DFT results

formula  symmetry  case  functional  remark  result
TiO<sub>2</sub> (anatase, 8 f.u.) with La on 1 of the Ti sites and 1 Li in interstitial positions  -  most stable configuration found, fully relaxed cell, P1 symmetry, ideal anatase axes with a ≤ b  PBEsol  not checked against measurements; includes local shifts around the defects  polar displacement parallel to a averaged over titanium sites 0.031 angstrom; mean polar off-centring of titanium along the b axis 0.029 angstrom; mean polar displacement Δ_Ti along c 0.065 angstrom
rutile TiO2  P42/mnm  Ta on Ti's site  DD-RSH-CAM  spin-orbit coupling matters here, and is left out; less sure for a partly filled d or f shell; this method missed its lab check  (+1/0) charge transition level above the VBM 3.40 eV; (+1/0) charge transition level below the CBM 0.67 eV
a single O adatom on bare tetragonal W2N(001), of the β-Mo2N type  -  -  r2SCAN+rVV10  not checked against measurements; the slab's magnetism may be an artefact; the surface is metastable, as it has a lower form  adsorption energy relative to the free atom (negative = bound) -6.697 eV
the aqueous equilibrium [Fe(NH3)5(H2O)]²⁺ + NH3 ⇌ [Fe(NH3)6]²⁺ + H2O  -  -  LC-ωPBE-D3(BJ)/SMD//B3LYP-D4 with no outer waters  the same calculation in ωB97M-V/SMD missed its lab check; the method's mean absolute error on like measurements is 8.8 log units  log10 of the complex formation constant at 25 °C 2.0